Simulation summary

At the r²SCAN level, schreibersite (Fe2NiP) shows a mean atomic volume of 11.1 A^3/atom.
According to HSE06+D3, AsHg3IO4 in #4 has a theoretical band gap Eg of 2.30 eV.